Computed values

Pt5SnSb (P4/mmm) | DFT-PBEsol | electronic density of states near the Fermi level (within about 0.4 eV) 0.388 states/eV per atom
Zr3Ti3SiAs2 (P31m), P substituting for As, 1 in 6 | DFT-PBEsol | electronic density of states near the Fermi level (within about 0.4 eV) 0.566 states/eV per atom